Computed values

According to HSE06 on r2SCAN geometries, an In atom (bonded to 6 O; 3.67 Å from the defect) at an O vacancy holding one H (charge -1; as H on metal; the missing O was bonded to 2 In, 1 Ga and 1 Zn; nearest metals Ga at 1.9 Å, Zn at 1.9 Å, In at 2.1 Å, In at 2.3 Å and In at 3.7 Å) in amorphous InGaZnO_x (In/Ga/Zn molar ratio 3/1/2) (remark: such values missed their lab check, which had only other elements; a learned potential made the glass; metals trap two of the electrons, and in HSE06 such forms are almost never as stable as charge +1) has a ¹¹⁵In quadrupolar coupling constant C_Q of 133 MHz.